First-principles data

Q: What does r2SCAN give for intermetallic Ca3MgPt3 (Cmcm, orthorhombic)?
A: The Fermi-level density of states is 0.35 per eV per atom.

Task: estimate the r2SCAN result for Ti5Si2Bi (I4/mcm, tetragonal).
Answer: zz component of the Si electric-field-gradient tensor in its principal axis system 2.36 ×10²¹ V/m², Si-site field-gradient asymmetry parameter 0.10, zz component of the Bi electric-field-gradient tensor in its principal axis system 18.0 ×10²¹ V/m², Bi-site field-gradient asymmetry parameter 0.00, absolute value of eQV_zz/h at the bismuth nucleus 184 MHz and highest Bi NQR frequency 30.6 MHz

Q: What does r2SCAN give for FeNiPt2 (Pmmm)?
A: The minimum Ni–Pt interatomic distance is 2.64 Å and the minimum Fe–Pt interatomic distance is 2.66 Å.

Task: estimate the r2SCAN result for TiNi6In (P-6m2).
Answer: zz component of the Ti electric-field-gradient tensor in its principal axis system -0.47 ×10²¹ V/m², Ti-site field-gradient asymmetry parameter 0.09, absolute value of eQV_zz/h at the titanium nucleus 2.79 MHz, highest Ti NQR frequency 0.598 MHz, zz component of the In electric-field-gradient tensor in its principal axis system -0.34 ×10²¹ V/m² and In-site field-gradient asymmetry parameter 0.94

Task: estimate the r2SCAN+U+rVV10 result for the manganese palladium chloride MnPdCl6 (P-31m, trigonal).
Answer: distance to the convex hull 53 meV/atom and mass density 3.16 g/cm^3

Task: estimate the HSE06 result for the bismuth indium oxide Bi3In5O12 (Ia-3d, cubic).
Answer: theoretical bandgap energy 3.63 eV

Q: What does r2SCAN+rVV10 give for the barium magnesium indium phosphide Ba2MgIn2P4 (C2/m, monoclinic)?
A: The hole effective mass at 3° from the c axis is 0.24 m₀, the hole mass along the b-axis is 4.4 m₀ and the hole effective mass at 3° from the normal to the bc plane is 5.8 m₀.

Q: What does r2SCAN give for HfFeZn11 (C2/m)?
A: The formation energy is -0.08 eV per atom.

Q: What does r2SCAN+rVV10 give for the sodium silver cadmium bromide Na2Ag2CdBr6 (C2/m, monoclinic)?
A: The energy separation between the two highest valence bands is 0.02 eV.

Q: What does r2SCAN give for the palladium germanide PdGe2 (Fm-3m, cubic)?
A: The L* value is 83, the CIE 1976 a* coordinate is -5, the CIELAB yellow-blue coordinate b* is 1 and the C*ab is 5.

Q: What does r2SCAN+rVV10 give for C8H10Cl2O4Pb2 (P21/c, monoclinic)?
A: The formation energy is -0.62 eV per atom.

Q: What does r2SCAN give for intermetallic Y3Rh2IrZn3 (P-62m, hexagonal)?
A: The average net Bader charge per Y atom is 1.66 e, the average net Bader charge per Rh atom is -1.65 e, the average net Bader charge per Ir atom is -1.60 e and the average net Bader charge per Zn atom is -0.03 e.